First-principles data

r2SCAN predicts that chromium at the Σ3 (110) twist boundary in body-centered cubic molybdenum (Γ = 1/0.84 atoms/nm²) (remark: this method missed its lab check) has a solute binding energy at the most stable site relative to a substitutional site in bulk Mo, negative if bound of -0.05 eV.